First-principles data

Calculations on monoclinic Y2NiPd7P4 [C2/m] (far pair) with DFT (r2SCAN) yield a minimum Ni–Ni separation of 4.512 Å.
Calculations on monoclinic Cd2Hg2ZnS5(010) [Cm] (4.1 Å film) with DFT-PBEsol yield a surface energy per unit area of 0.3 J/m².
Calculations on cubic Ti3In [Pm-3m] with r²SCAN+SOC yield a density of states N(E) averaged over approximately E_F ± 0.4 eV of 1.231 states/eV per atom.
With SevenNet-l3i5 (machine-learned potential), we obtain for tetragonal CsRbPdH4 [P-4n2] a ΔE_f of -0.3 eV atom⁻¹.